crystal & case & method & remark & C_Q (e²qQ/h) of ¹⁷O [MHz] & electric field gradient asymmetry parameter \\
\hline
low-density non-crystalline InGaZnO$_4$ (mass density 5.24 g/cm³) & O atom (bonded to 1 In, 1 Ga and 1 Zn at 1.88 to 2.01 Å), defect-free quenched configuration #2 & r2SCAN meta-GGA & such values missed their lab check; a learned potential made the glass & -4.50 & 0.64 \\